TaPt (P4/mmm), (101) surface, 9.2 Å film; r2SCAN+SOC; γ_surf: 2.38 J m-2
Zr₄NiGa (101) surface (P4/mcc, No. 124), film thickness 8.2 Å; r2SCAN-L (remark: doubtful: it includes the strain energy of another functional's geometry); γ_surf: 1.67 J m-2
Pd4In3Al (P4/mmm), (110) surface, 4.4 Å film; HSE12 (remark: doubtful: it includes the strain energy of another functional's geometry); γ_surf: 1.06 J m-2
AgAuPdSn (112̄0) surface (P3m1, No. 156), film thickness 9.2 Å; r2SCAN; γ_surf: 0.63 J m-2
ScZrP₂ (112̄0) surface (R3̄m, No. 166), film thickness 5.5 Å; r2SCAN+SOC (remark: doubtful: it includes the strain energy of another functional's geometry); γ_surf: 1.72 J m-2
scheelite ErVO₄ (001) surface, film thickness 5.5 Å; PBEsol; γ_surf: 0.67 J m-2
ScTi₃In₃ (0001) surface (P6₃/m, No. 176), film thickness 7.0 Å; r2SCAN; γ_surf: 1.30 J m-2
IrNiO₄ (110) surface (I4₁md, No. 109), film thickness 6.6 Å; SevenNet-l3i5 (machine-learned potential); γ_surf: 0.90 J m-2